Computed values

We ran r²SCAN on Mg2Pd2Zn (No. 71) and found that its density is 6.364 g/cc, its nearest-neighbor distance averaged over all atoms is 2.587 Å, its lattice parameter a is 4.029 Å, its b-axis length is 5.623 Å, its cell length c is 7.530 Å and its mean Zn-site bond distance (CN = 4) is 2.499 Å.
We ran r²SCAN on VMn3Sn2C2 (No. 156) and found that its density is 7.344 g/cc, its nearest-neighbor distance averaged over all atoms is 2.246 Å, its lattice parameter a is 3.104 Å, its cell length c is 12.93 Å and its mean Sn-site bond distance (CN = 12) is 2.997 Å.
When Ag2InGaGeO6 (No. 5) is calculated with HSE, the density is 6.284 g/cc, the nearest-neighbor distance averaged over all atoms is 1.973 Å, the lattice parameter a is 5.255 Å, the b-axis length is 9.139 Å, the cell length c is 6.366 Å and the lattice angle β of the conventional cell is 100.5 deg.
We ran HSE on Ca4SbTe2Cl (No. 139) and found that its density is 3.787 g/cc, its nearest-neighbor distance averaged over all atoms is 3.110 Å, its lattice parameter a is 6.269 Å, its cell length c is 12.78 Å and its mean Ca-site bond distance (CN = 6) is 3.155 Å.
We ran HSE06+D3 on BiSI (No. 156) and found that its density is 6.101 g/cc, its nearest-neighbor distance averaged over all atoms is 2.892 Å, its lattice parameter a is 4.140 Å, its cell length c is 6.746 Å and its mean Bi-site bond distance (CN = 3) is 2.732 Å. Measurements on BiSI (Pnma) find a density of 6.87 g/cm³ (298 K, X-ray).
When AgGaGeSeS3 (No. 1) is calculated with r²SCAN, the density is 4.282 g/cc, the nearest-neighbor distance averaged over all atoms is 2.303 Å, the lattice parameter a is 5.745 Å, the b-axis length is 5.845 Å, the cell length c is 6.331 Å and the mean Ag-site bond distance (CN = 4) is 2.574 Å.
When LaIn2SbTe6 (Pm) is calculated with r²SCAN+rVV10, the density is 5.685 g/cc, the nearest-neighbor distance averaged over all atoms is 2.862 Å, the lattice parameter a is 7.763 Å, the b-axis length is 4.454 Å, the cell length c is 10.94 Å and the lattice angle β of the conventional cell is 104.1 deg.
We ran r²SCAN on Y3Ir2Cu (No. 123) and found that its density is 9.759 g/cc, its nearest-neighbor distance averaged over all atoms is 2.957 Å, its lattice parameter a is 3.397 Å, its cell length c is 10.54 Å and its mean Cu-site bond distance (CN = 14) is 3.195 Å.
When ScNbO4 (No. 30) is calculated with r²SCAN, the density is 4.783 g/cc, the nearest-neighbor distance averaged over all atoms is 1.938 Å, the lattice parameter a is 5.104 Å, the b-axis length is 4.813 Å, the cell length c is 5.705 Å and the mean Sc-site bond distance (CN = 6) is 2.114 Å.
We ran r²SCAN on Na2UO4 (I4/mmm) and found that its density is 5.277 g/cc, its nearest-neighbor distance averaged over all atoms is 2.074 Å, its lattice parameter a is 4.335 Å, its cell length c is 11.65 Å and its mean Na-site bond distance (CN = 9) is 2.835 Å. In the lab, Na2UO4 (orthorhombic, Fmmm) shows a density of 5.51 g/cm³.
When AuZn (P-6m2) is calculated with r²SCAN, the density is 11.88 g/cc, the nearest-neighbor distance averaged over all atoms is 2.645 Å, the lattice parameter a is 3.876 Å, the cell length c is 2.819 Å and the mean Zn-site bond distance (CN = 8) is 2.688 Å.
When V2In (No. 139) is calculated with r²SCAN, the density is 7.535 g/cc, the nearest-neighbor distance averaged over all atoms is 2.629 Å, the lattice parameter a is 3.189 Å, the cell length c is 9.392 Å and the mean In-site bond distance (CN = 14) is 2.975 Å.
When Al3GaP4 (No. 38) is calculated with r²SCAN, the density is 2.653 g/cc, the nearest-neighbor distance averaged over all atoms is 2.352 Å, the lattice parameter a is 3.888 Å, the b-axis length is 9.379 Å, the cell length c is 9.425 Å and the average nearest-neighbor distance around Al (CN = 4) is 2.370 Å.
When MgZnO2 (P4/nmm) (2 + 2 superlattice) is calculated with r²SCAN, the density is 5.304 g/cc, the nearest-neighbor distance averaged over all atoms is 2.100 Å, the lattice parameter a is 2.998 Å, the cell length c is 8.476 Å, the average nearest-neighbor distance around Mg (CN = 6) is 2.111 Å and the average nearest-neighbor distance around Zn (CN = 6) is 2.128 Å.
We ran rVV10 on Hf2WSe4Te2 (P3m1) and found that its density is 7.914 g/cc, its nearest-neighbor distance averaged over all atoms is 2.709 Å, its lattice parameter a is 3.741 Å, its cell length c is 19.25 Å and its mean W-site bond distance (CN = 6) is 2.714 Å.
We ran r²SCAN on WMo2Ru2 (No. 42) and found that its density is 12.65 g/cc, its nearest-neighbor distance averaged over all atoms is 2.615 Å and its average nearest-neighbor distance around Ru (CN = 14) is 2.902 Å.
We ran HSE on RbCdIrH6 (No. 216) and found that its density is 6.204 g/cc, its nearest-neighbor distance averaged over all atoms is 1.890 Å, its lattice parameter a is 7.513 Å and its mean Rb-site bond distance (CN = 12) is 2.665 Å.
When MnSn2 (Pnnm) is calculated with GGA-PBEsol (remark: not the ground state), the density is 7.543 g/cc, the nearest-neighbor distance averaged over all atoms is 2.675 Å, the lattice parameter a is 6.229 Å, the b-axis length is 6.679 Å, the cell length c is 3.094 Å and the mean Sn-site bond distance (CN = 3) is 2.682 Å.
When Ba4AlGaTe8 (No. 6) is calculated with r²SCAN, the density is 5.281 g/cc, the nearest-neighbor distance averaged over all atoms is 2.877 Å, the lattice parameter a is 8.161 Å, the b-axis length is 6.798 Å, the cell length c is 9.907 Å and the lattice angle β of the conventional cell is 107.5 deg.
When BiSc3In2N6 (No. 156) is calculated with GGA-PBEsol, the density is 7.310 g/cc, the nearest-neighbor distance averaged over all atoms is 2.288 Å, the lattice parameter a is 3.267 Å, the cell length c is 16.16 Å and the mean Bi-site bond distance (CN = 6) is 2.499 Å.
We ran r²SCAN on rock-salt ZnO (No. 225) (uniaxial strain ∥ [001]: +1.5%) and found that its density is 6.874 g/cc, its nearest-neighbor distance averaged over all atoms is 2.128 Å, its shortest O nearest-neighbour distance is 2.128 Å, its longest O–X distance (X = first-shell neighbor) is 2.171 Å and its mean strain normal to the load axis is -0.540 %. In the lab, unstrained ZnO (rock salt, Fm-3m) shows a density of 6.91 g/cm³.
When CuAl4 (No. 187) is calculated with r²SCAN, the density is 3.818 g/cc, the nearest-neighbor distance averaged over all atoms is 2.688 Å, the lattice parameter a is 2.801 Å, the cell length c is 21.95 Å and the mean Cu-site bond distance (CN = 12) is 2.689 Å.
We ran r²SCAN on A15 V3Si (No. 223) (uniaxial strain ∥ [110]: -2%) and found that its density is 5.895 g/cc, its nearest-neighbor distance averaged over all atoms is 2.375 Å, its shortest Si nearest-neighbour distance is 2.600 Å, its longest Si–X distance (X = first-shell neighbor) is 2.625 Å and its mean strain normal to the load axis is 0.794 %. In experiments on unstrained V3Si (A15, Pm-3n), the density is 5.67 g/cm³ (fast-neutron irradiated, hydrostatic weighing).
We ran HSE on Cd3HgS3Te (Cm) and found that its density is 5.680 g/cc, its nearest-neighbor distance averaged over all atoms is 2.590 Å, its lattice parameter a is 15.83 Å, its b-axis length is 4.297 Å, its cell length c is 7.399 Å and its lattice angle β of the conventional cell is 117.8 deg.